DFT results

Task: estimate the r2SCAN result for MgZn₆Se₅Te₂ (R3m, no. 160) ((0001) in-plane biaxial strain of -1.6%).
Answer: directionally averaged hole effective mass (harmonic mean) 0.382 m0, ΔE vs. the undeformed cell 4.864 meV/atom and average of the two in-plane principal stresses (tension taken as positive) -1.934 GPa

Task: estimate the LDA result for C₁₂H₁₂S₄ (P2₁/c, no. 14) (under 3 GPa).
Answer: directionally averaged hole effective mass (harmonic mean) 0.592 m0

Task: estimate the SCAN+rVV10 result for C₁₀H₂₄Cu₂N₄O₈ (P1̄, no. 2) (remark: not the ground state; doubtful).
Answer: directionally averaged hole effective mass (harmonic mean) 3.333 m0

Task: estimate the TASK result for ordered BeS₀.₅Se₀.₅ (I4̄2d, no. 122) ((100) in-plane biaxial strain of -1%).
Answer: directionally averaged hole effective mass (harmonic mean) 0.498 m0